TM predicts that the (100) surface of Ca2Ir2Ga [Immm] (4.0 Å film) has a density of states N(E) averaged over approximately E_F ± 0.2 eV of 0.877 states/eV per atom.
HSE gives a neutral Rh(Co) center in Rh2CoAl3 [P4/mmm, No. 123] (24-atom supercell) a density of states N(E) averaged over approximately E_F ± 0.4 eV of 0.167 states/eV per atom, an electron spin polarization in an energy window around E_F of 24.39 %, a net spin magnetisation per cell of 2.532 μB and a maximum local spin moment of 1.315 μB.
HISS predicts that the (100) surface of LaCu2P2 [I4/mmm] (11.6 Å film) has a density of states N(E) averaged over approximately E_F ± 0.2 eV of 0.186 states/eV per atom.
GGA-PBEsol predicts that the tricobalt boride(100) surface [Pnma, No. 62] (t_film = 5.1 Å) has a density of states N(E) averaged over approximately E_F ± 0.2 eV of 1.037 states/eV per atom, an electron spin polarization in an energy window around E_F of -60.65 % and a maximum local spin moment of 1.602 μB.